Computed values

Mn2AtCl3 (P-3m1) by r2SCAN+U+rVV10 -> shortest Mn–Cl bond length 2.57 Å, shortest Mn–At bond length 2.95 Å